Calculations on an O atom (bonded to 1 In, 1 Ga and 1 Zn; 3.28 Å from the defect) at an O vacancy holding one H (charge -1; as H on metal; the missing O was bonded to 1 In, 1 Ga and 1 Zn; nearest metals Zn at 1.5 Å, Ga at 1.9 Å, In at 2.2 Å, Zn at 2.7 Å and In at 3.1 Å) in amorphous InGaZnO4 with a low mass density of 5.24 g cm⁻³ with DFT (r2SCAN) (remark: not checked against measurements; a learned potential made the glass; metals trap two of the electrons, and in HSE06 such forms are almost never as stable as charge +1; without the cell's charged background, about 0.2 eV higher per unit of positive charge; with the core hole its sign may differ) yield an initial-state oxygen 1s core-electron binding energy minus its mean value in the film without defects of 0.32 eV and an initial-state chemical shift of the O 1s XPS binding energy from the same atom's defect-free value of -0.07 eV.